Simulation summary

1. orthorhombic Fe₄Co₃Pt₂ [No. 44]: DFT-r2SCAN ΔEf -0.14 eV per atom
2. cubic Rb₂LiCdF₆ [No. 225], (001) biaxial strain, ε = +0.5%: PET-MAD-S 1.6 (machine-learned potential) volume 14.9 Å³ per atom
3. MgLuAg2 [P4/mmm]: DFT-r2SCAN average DOS within approximately ±0.2 eV of the Fermi level 0.477 states/eV per atom, mean Fermi speed 7.211 10⁵ m/s, VRH shear modulus G 30.52 GPa, aggregate Young's modulus Y (VRH) 80.23 GPa, C11 92.08 GPa, C12 57.77 GPa
4. hexagonal Mn₄AlC₂As [No. 187], ferromagnetic: DFT-r2SCAN magnetic moment 1.13 Bohr magnetons per atom
5. monoclinic C₅FeSe₅ [No. 15]: DFT (LDA) (remark: doubtful: it includes the strain energy of another functional's geometry) ΔEf 1.14 eV per atom
6. monoclinic RbRuS₂ [No. 15], under 4.5 GPa pressure: PET-OMat-S (machine-learned potential) volume 23.6 Å³ per atom
7. PtSn2Nb2S10 [P-3m1]: SG4 average DOS within approximately ±0.4 eV of the Fermi level 0.266 states/eV per atom
8. trigonal NbPt₄S₆Se₄ [No. 156]: r2SCAN+rVV10 volume 20.2 Å³ per atom
9. HgMg4Se2Te3 [R3m], -0.8% uniaxial strain along [11-20]: DFT-r2SCAN electron effective mass m* 0.15 m₀
10. monoclinic ordered KAuSe₀.₅S₂.₅ [No. 5]: DFT-HSE06 computed band-gap energy 2.72 eV
11. tetragonal FeIr₂Ga₃ [No. 123], at the lattice parameters of FeCo₂Ga₃: PET-OMat-S (machine-learned potential) C44 149.2 GPa, polycrystalline Poisson's ratio ν (Hill average) 0.322, isotropic aggregate VP 6.069 km s⁻¹, polycrystalline shear wave velocity 3.109 km s⁻¹, Debye temperature derived from elastic moduli 452.9 K
12. monoclinic PbTeO₃ [No. 14]: MS2 directional harmonic mean hole mass ⟨1/mh*⟩⁻¹ 1.409 m₀
13. FeS2I [C2/m]: DFT-PBEsol distance from iron to the closest atom in its first coordination shell 2.260 Å, longest Fe bond length in the first coordination shell 2.260 Å
14. orthorhombic La₃ScBiSb₃ [No. 38]: DFT-r2SCAN density 6.465 g/cm3, average nearest-neighbour interatomic distance 3.151 Å, cell length a 4.554 Å, b lattice parameter 12.87 Å, unit-cell edge length c 9.080 Å, Sc-site bond length averaged over the 6 nearest neighbours 3.103 Å
15. tetragonal KAuSe₂ [No. 127]: DFT-PBEsol compression modulus 24 GPa
16. trigonal NbWMoSe₆ [No. 156], at the lattice parameters of NbWMoS₆: DFT-HSE06 average DOS within approximately ±0.2 eV of the Fermi level 0.228 states/eV per atom
17. cubic Mg₆TiO₈ [No. 225], +2% strain applied along the [001] axis: DFT-PBEsol volume 10.1 Å³ per atom
18. hexagonal ordered TaW₀.₅Mo₀.₅Se₄ [No. 187], uniaxially strained by +1.6% along [112̄0], zero transverse strain: HSE06+D3(BJ) computed band-gap energy 0.00 eV
19. tetragonal In₄PN₂Sb [No. 82]: DFT-r2SCAN reflectance at 589 nm 35.95 %, n at 589 nm 3.502, k (589 nm) 1.266, n at 193 nm 1.645, k (193 nm) 2.086
20. tetragonal VMn₂Al₅ [No. 139]: SevenNet-l3i5 (machine-learned potential) volume 13.8 Å³ per atom
21. tetragonal Nb₂Mo₂AgCu₃ [No. 99], (001) biaxial strain, ε = +0.8%: DFT-r2SCAN volume 15.4 Å³ per atom
22. rhombohedral In₂Al₅As₄P₃ [No. 160]: DFT-PBEsol electron effective mass m* 0.35 m₀
23. Mn2Rh3Ge [P-3m1]: SevenNet-0 (machine-learned potential) lowest q = 0 optical phonon frequency ν_opt (minus sign if imaginary) 77.70 cm⁻¹
24. HfMoSn2S8 [C2/m], +0.8% biaxial strain in the (001) plane: PBEsol+DMFT largest paramagnetic-state d-shell local moment at long times 1.196 Bohr magnetons, maximum instantaneous local moment of a d shell 2.052 Bohr magnetons